* Cu3PSe2S2 (Pmn21), carriers: electrons: HSE06 me* (HSE06 w/o SOC, lightest direction) 0.43 m₀, largest principal electron effective mass (HSE06, no spin-orbit coupling) 1.13 m₀, assured DOS mass md* for electrons from non-SOC HSE06 0.27 m₀, Nv*K* (electrons, HSE06 w/o SOC) 1.8, assured electron complexity factor (HSE06, no SOC) 0.90, min[E_CB2(k) − E_CB1(k)] near the CBM (HSE06, SOC neglected) 0.06 eV